According to PBEsol, Pt migration by the vacancy mechanism in Al (Fm-3m) (path: the lowest for long-range travel, on Al's site, paired with a vacancy of Al) (remark: it may have changed its form; this method missed its lab check) has an activation energy for migration in the most favorable orientation, (111) biaxial strain of -2% of 1.077 eV.